r2SCAN+rVV10 run on one HF molecule on free-standing monolayer h-BN with a triangular 16-atom hole (ten B and six N) whose 12 rim atoms are replaced by O, the relaxed defect's two sides differ, and one is called the upper, in its physisorption well on the upper side finished: height of its centre of mass above the sheet's mid-plane = 2.14 Å, radial distance of the mass center from the surface normal through the defect center = 4.08 Å, angle between the line from the molecule's F to its H and the normal that points away from the sheet = 169 degrees, molecular Bader charge = -0.03 e, smallest separation between hydrogen in the molecule and oxygen in the sheet = 1.97 Å, r_FH of the molecule = 0.943 Å